DFT results

formula	case	method	remark	result
anti-aligned bilayer HfSe2 under interlayer sliding (initial stacking AbC AcB, final stacking AbC BaC)	+2% equibiaxial strain, bottom-up stacking notation, uppercase anions	r2SCAN+rVV10	not checked against measurements	peak interlayer shear stress 245 MPa; 2D elastic constant C11 of one layer 69.7 N/m; 2D elastic constant C12 of one layer 10.1 N/m
antiparallel bilayer of PtS2 on GaS sliding from AbbA BaC to AbbA CbA stacking	stacking written from the bottom layer up, anion sites capitalized, lattice mismatch fully accommodated by strain	r2SCAN+rVV10	not checked against measurements; the shear stress is rough	peak interlayer shear stress (out of AbbA CbA stacking) 371 MPa
a parallel bilayer of H-MoTe2 sliding from AbA BcB to AbA CaC stacking	at +1% biaxial strain, sites lettered from the bottom, anions in capitals	r2SCAN+rVV10	not checked against measurements	peak interlayer shear stress 432 MPa; 2D elastic constant C11 of one layer 84.5 N/m; 2D elastic constant C12 of one layer 20.0 N/m